{"compound": "tetragonal ordered ZnS0.6Se0.4", "space_group": "I-4m2, #119", "system": "Al_Zn (next to 4 S), sublattice concentration 1/25", "method": "DFT-r2SCAN", "remark": "doubtful", "ΔE_sub [eV]": 1.15}
{"compound": "Cu2TlTe2", "space_group": "I4/mmm", "system": "Ag substituting for Cu, 1 in 10", "method": "DFT-PBEsol", "ΔE_sub [eV]": 0.16}
{"compound": "B1 AlN", "system": "Ga_Al, sublattice concentration 1/16", "method": "PET-MAD-S 1.6 (machine-learned potential)", "ΔE_sub [eV]": 2.64}
{"compound": "trigonal ZnMg2O3", "space_group": "P-3m1, #164", "system": "Bi_Mg (site 3 of 3), sublattice concentration 1/16", "method": "DFT-PBEsol", "ΔE_sub [eV]": 7.63}
{"compound": "monoclinic ordered Sc0.5In0.5N", "space_group": "P2/m, #10", "system": "O_N (site 3 of 4), sublattice concentration 1/12", "method": "DFT (LDA)", "remark": "doubtful: it includes the strain energy of another functional's geometry", "ΔE_sub [eV]": -2.20}
{"compound": "Cd3SSe2", "space_group": "P-3m1", "system": "Ga substituting for Cd (next to 6 Se), 1 in 12", "method": "SCAN", "remark": "doubtful: it includes the strain energy of another functional's geometry", "ΔE_sub [eV]": 0.37}
{"compound": "monoclinic Ga3In3P2As4", "space_group": "P2, #3", "system": "N_P, sublattice concentration 1/4", "method": "PET-MAD-S 1.6 (machine-learned potential)", "ΔE_sub [eV]": 1.40}
{"compound": "trigonal SiGe5C6", "space_group": "P31m, #157", "system": "N_C (site 2 of 3), sublattice concentration 1/18", "method": "DFT-r2SCAN", "ΔE_sub [eV]": 0.91}
{"compound": "cubic ordered Sn0.125Si0.875", "space_group": "P-43m, #215", "system": "Ga_Si (next to 3 Si and 1 Sn), sublattice concentration 1/28", "method": "BLYP", "remark": "doubtful: it includes the strain energy of another functional's geometry", "ΔE_sub [eV]": 0.23}
{"compound": "LiAlS2", "space_group": "P3m1", "system": "Pb substituting for Al, 1 in 9", "method": "SevenNet-l3i5 (machine-learned potential)", "ΔE_sub [eV]": 1.29}
{"compound": "tetragonal AlCu6Ir", "space_group": "P4/mmm, #123", "system": "Ni_Ir, sublattice concentration 1/4", "method": "DFT (LDA)", "remark": "doubtful: it includes the strain energy of another functional's geometry", "ΔE_sub [eV]": -0.14}
{"compound": "hexagonal ordered InGa0.5Al0.5O3", "space_group": "P-6m2, #187", "system": "Si_Al, sublattice concentration 1/4", "method": "WC", "remark": "doubtful: it includes the strain energy of another functional's geometry", "ΔE_sub [eV]": 1.92}
{"compound": "Cd2Zn2SiGeS8", "space_group": "C2/m", "system": "Al substituting for Ge, 1 in 4", "method": "DFT-PBEsol", "remark": "doubtful: it includes the strain energy of another functional's geometry", "ΔE_sub [eV]": -1.77}
{"compound": "tetragonal AlNaSi", "space_group": "P4/nmm, #129", "system": "Ge_Si, sublattice concentration 1/8", "method": "revTPSS", "remark": "doubtful: it includes the strain energy of another functional's geometry", "ΔE_sub [eV]": -0.30}
{"compound": "rhombohedral HgK4P2", "space_group": "R-3m, #166", "system": "Sr_K (10-fold site), sublattice concentration 1/16", "method": "SevenNet-0 (machine-learned potential)", "ΔE_sub [eV]": -0.79}
{"compound": "orthorhombic ordered Ga0.5Al0.5N", "space_group": "Pmn21, #31", "system": "C_N (next to 1 Al and 3 Ga), sublattice concentration 1/16", "method": "DFT-PBEsol", "ΔE_sub [eV]": 4.27}
{"compound": "NiMg", "space_group": "Pm-3m", "system": "Au substituting for Ni, 1 in 16", "method": "SevenNet-0 (machine-learned potential)", "ΔE_sub [eV]": -1.03}
{"compound": "rock-salt TiC", "space_group": "Fm-3m, #225", "system": "Hf_Ti, sublattice concentration 1/16", "method": "PET-MAD-S 1.6 (machine-learned potential)", "ΔE_sub [eV]": 0.06}
{"compound": "trigonal Ge", "space_group": "P-3m1, #164", "system": "P_Ge, biaxial ε_∥ = -2% on (0001), doping level 1/36", "method": "DFT-PBE", "remark": "doubtful", "ΔE_sub [eV]": 0.31}
{"compound": "cubic Mo", "space_group": "Im-3m, #229", "system": "Au_Mo, sublattice concentration 1/32", "method": "DFT-PBE", "remark": "doubtful", "ΔE_sub [eV]": 1.25}
{"compound": "trigonal ordered Mo0.5W0.5Se2", "space_group": "P-3m1, #164", "system": "Sb_Se (site 2 of 4), sublattice concentration 1/24", "method": "DFT (LDA)", "remark": "doubtful: it includes the strain energy of another functional's geometry", "ΔE_sub [eV]": 2.26}
{"compound": "CuPt-ordered In0.5Ga0.5As", "space_group": "R3m, #160", "system": "Sn_Ga, sublattice concentration 1/7", "method": "DFT-r2SCAN", "ΔE_sub [eV]": 1.19}
{"compound": "rhombohedral SnPbSSe", "space_group": "R3m, #160", "system": "Ga_Sn, sublattice concentration 1/7", "method": "DFT-PBEsol", "remark": "doubtful: it includes the strain energy of another functional's geometry", "ΔE_sub [eV]": 0.22}
{"compound": "trigonal WTaS2Se2", "space_group": "P3m1, #156", "system": "Bi_Ta (next to 3 S and 3 Se), sublattice concentration 1/6", "method": "PBE+D3(BJ)", "ΔE_sub [eV]": 4.56}
{"compound": "Sn3TaSe8", "system": "Nb_Sn (site 1 of 2) in a sheet, sublattice concentration 1/6", "method": "DFT-PBEsol", "ΔE_sub [eV]": -1.50}
{"compound": "Mg2ZrO4", "space_group": "Imma", "system": "La substituting for Zr, 1 in 4", "method": "PET-OMat-S (machine-learned potential)", "ΔE_sub [eV]": 3.74}
{"compound": "tetragonal ordered Cd0.5Zn0.5O", "space_group": "P-4m2, #115", "system": "Mg_Zn, sublattice concentration 1/8", "method": "DFT-PBEsol", "ΔE_sub [eV]": -2.39}
{"compound": "In2BPAs2", "space_group": "I-4m2", "system": "Zn substituting for B, 1 in 5", "method": "SevenNet-l3i5 (machine-learned potential)", "ΔE_sub [eV]": -1.91}
{"compound": "trigonal CuAl2", "space_group": "P-3m1, #164", "system": "Zn_Al, sublattice concentration 1/18", "method": "optB88-vdW", "remark": "doubtful: it includes the strain energy of another functional's geometry", "ΔE_sub [eV]": 0.28}
{"compound": "triclinic AlGa5As4Sb2", "space_group": "P1, #1", "system": "Ge_Ga (site 3 of 5), sublattice concentration 1/10", "method": "r2SCAN+rVV10", "remark": "doubtful: it includes the strain energy of another functional's geometry", "ΔE_sub [eV]": 1.19}
{"compound": "monoclinic ordered Hf0.2Zr0.4Ti0.4N", "space_group": "Cm, #8", "system": "C_N (next to 1 Hf, 1 Ti and 4 Zr), sublattice concentration 1/15", "method": "DFT-r2SCAN", "ΔE_sub [eV]": 1.60}
{"compound": "cubic SnOS", "space_group": "P213, #198", "system": "N_O, sublattice concentration 1/16", "method": "PBE+D3(BJ)", "remark": "doubtful: it includes the strain energy of another functional's geometry", "ΔE_sub [eV]": 4.03}